Calculated properties

Formula	Case	Functional	Remark	Result
Cu ad-cluster of 4 atoms on Al(111)	minimum-energy configuration found, non-reacted with the surface	RPBE	the same calculation in r2SCAN+rVV10 missed its lab check	binding energy per atom relative to isolated adatoms (positive = bound) 0.33 eV; E_(N−1) + E$_1$ − E$_N$ (adsorbed clusters and isolated adatom) 0.43 eV; formation energy per metal atom (reference: bulk metal) 0.26 eV; cluster binding energy per atom with respect to atoms in vacuum (> 0 if bound) 2.77 eV; dissociation energy into adsorbed 2-atom and 2-atom clusters 0.65 eV
cluster of 6 Mo atoms on the clean β-Si$_3$N$_4$(0001) surface	minimum-energy configuration found, non-reacted with the surface	HSE06+D3(BJ)//r2SCAN+rVV10	the same calculation in r2SCAN+rVV10 missed its lab check; the program warned about an electronic state; the surface is metastable, as it has a lower form; the flat form isn't level	binding energy per atom relative to isolated adatoms (positive = bound) -0.32 eV; cluster binding energy per atom with respect to atoms in vacuum (> 0 if bound) 4.93 eV; dissociation energy into adsorbed 4-atom and 2-atom clusters -1.21 eV
Sn ad-cluster of 6 atoms on Mo(110)	minimum-energy configuration found, non-reacted with the surface	r2SCAN+rVV10	this method missed its lab check; a larger cell may hold a lower, longer shape	binding energy per atom relative to isolated adatoms (positive = bound) 0.07 eV; E_(N−1) + E$_1$ − E$_N$ (adsorbed clusters and isolated adatom) -0.06 eV; cluster binding energy per atom with respect to atoms in vacuum (> 0 if bound) 4.72 eV; dissociation energy into adsorbed 4-atom and 2-atom clusters -0.30 eV; dissociation energy into adsorbed 3-atom and 3-atom clusters -0.28 eV
adsorbed Mo6 cluster on an α-cristobalite SiO$_2$(101) slab with areal densities of 2.4 nm⁻² for OSi(CH3)3 and 2.4 nm⁻² for OH	minimum-energy configuration found, non-reacted with the surface	HSE06+D3(BJ)//r2SCAN+rVV10	the same calculation in r2SCAN+rVV10 missed its lab check; an atom lies within the surface; may include a change of the surface itself; includes the cost of raising sunken adatoms to the surface; rests on an intact structure that is metastable against reacting with the surface	binding energy per atom relative to isolated adatoms (positive = bound) 2.16 eV
2-atom Pd cluster on Ru(0001), with a full layer of H in fcc hollows	lowest-energy motif found, surface reactions not excluded	RPBE	the same calculation in r2SCAN+rVV10 missed its lab check; it reacts with the surface, and a lower structure may well be missing	binding energy per atom relative to isolated adatoms (positive = bound) 0.29 eV; cluster binding energy per atom with respect to atoms in vacuum (> 0 if bound) 2.65 eV
a 6-atom Ru cluster on bare AlN(10-10)	lowest form found, unreacted with the surface	r2SCAN+rVV10	this method missed its lab check; a larger cell may hold a lower, longer shape; the program warned about an electronic state; the flat form isn't level	binding energy per atom relative to isolated adatoms (positive = bound) 1.71 eV; E_(N−1) + E$_1$ − E$_N$ (adsorbed clusters and isolated adatom) 2.72 eV; formation energy per metal atom (reference: bulk metal) 1.93 eV; cluster binding energy per atom with respect to atoms in vacuum (> 0 if bound) 4.74 eV; dissociation energy into adsorbed 4-atom and 2-atom clusters 2.90 eV; dissociation energy into adsorbed 3-atom and 3-atom clusters 3.56 eV
Ni_6/GaN(10$\bar{1}$0) (clean surface)	minimum-energy configuration found, non-reacted with the surface	PBEsol	the same calculation in r2SCAN+rVV10 missed its lab check; the program warned about an electronic state; the flat form isn't level	binding energy per atom relative to isolated adatoms (positive = bound) 0.99 eV; E_(N−1) + E$_1$ − E$_N$ (adsorbed clusters and isolated adatom) 1.45 eV; formation energy per metal atom (reference: bulk metal) 1.20 eV; cluster binding energy per atom with respect to atoms in vacuum (> 0 if bound) 4.26 eV; dissociation energy into adsorbed 4-atom and 2-atom clusters 1.54 eV; dissociation energy into adsorbed 3-atom and 3-atom clusters 1.47 eV
Au_4/MgO(100) (clean surface)	minimum-energy configuration found, non-reacted with the surface	PBEsol	the same calculation in r2SCAN+rVV10 missed its lab check	binding energy per atom relative to isolated adatoms (positive = bound) 1.23 eV; E_(N−1) + E$_1$ − E$_N$ (adsorbed clusters and isolated adatom) 2.09 eV; formation energy per metal atom (reference: bulk metal) 1.32 eV; cluster binding energy per atom with respect to atoms in vacuum (> 0 if bound) 2.41 eV; dissociation energy into adsorbed 2-atom and 2-atom clusters 0.82 eV